First-principles data

V2Si4O11 [No. 2] by r2SCAN+U -> bulk modulus K 93 GPa
Zn9Cu7 [No. 221] by DFT-LDA -> bulk modulus K 150 GPa
SrCuAsO4F [No. 19] by r2SCAN+U -> bulk modulus K 77 GPa
CuMg2Sc [No. 139] by DFT (r2SCAN) -> bulk modulus K 58 GPa
Hg4Ca [No. 87] by r2SCAN+rVV10 -> bulk modulus K 47 GPa
Zn2InPN4 [Pmn21] by DFT (r2SCAN) -> bulk modulus K 180 GPa
Pd5Ni4 [No. 71] by r2SCAN+rVV10 -> bulk modulus K 189 GPa
Gd4Co3Ga16 [P4/mmm] by DFT (r2SCAN) -> bulk modulus K 95 GPa
PtAsP [P213] by r2SCAN+rVV10 -> bulk modulus K 177 GPa
Cd2AuAg [No. 225] by DFT (r2SCAN) -> bulk modulus K 99 GPa
Sc4SbTe3 [No. 65] by DFT (PBEsol) -> bulk modulus K 70 GPa
AlY3O [No. 221] by DFT (r2SCAN) -> bulk modulus K 89 GPa
FeB-type PtY by DFT (r2SCAN) -> bulk modulus K 111 GPa
IrVHf [No. 63] by DFT (r2SCAN) -> bulk modulus K 226 GPa
Zn3CoSc4 [No. 229] by DFT (r2SCAN) -> bulk modulus K 85 GPa
Cu3Ca2 [No. 63] by DFT (r2SCAN) -> bulk modulus K 48 GPa
SiS [Cmc21] by r2SCAN+D4 -> bulk modulus K 30 GPa
alpha-V4As3 [Cmcm] by DFT (r2SCAN) -> bulk modulus K 99 GPa
MgSbF5 [No. 15] by DFT (r2SCAN) -> bulk modulus K 44 GPa
Ag3GeO4 [No. 2] by DFT (r2SCAN) -> bulk modulus K 54 GPa
W2Ho2C3 [No. 12] by DFT (r2SCAN) -> bulk modulus K 184 GPa
Pt3MgO6 [No. 65] by DFT (r2SCAN) -> bulk modulus K 212 GPa
BeZnO2 [No. 122] by DFT (r2SCAN) -> bulk modulus K 180 GPa
AlInAu [No. 216] by DFT (r2SCAN) -> bulk modulus K 97 GPa
PbMgCa [No. 62] by r2SCAN+rVV10 -> bulk modulus K 42 GPa
Be2Pt3Na [No. 123] by DFT (r2SCAN) -> bulk modulus K 135 GPa
cubic lanthanum oxide [No. 206] by r2SCAN+rVV10 -> bulk modulus K 122 GPa [measured: La2O3 (A-type hexagonal, P-3m1): bulk modulus = 113 GPa]
Ni2MgNd2 [No. 127] by DFT (r2SCAN) -> bulk modulus K 65 GPa
Bi3Sb2Te2 [C2/m] by r2SCAN+rVV10 -> bulk modulus K 39 GPa
C49 hafnium disilicide by DFT (r2SCAN) -> bulk modulus K 136 GPa
ordered CuGa0.5Al0.5Te2 [No. 82] by r2SCAN+rVV10 -> bulk modulus K 58 GPa
ordered Mg0.5Zn0.5Te0.5S0.5 [No. 156] by r2SCAN+rVV10 -> bulk modulus K 54 GPa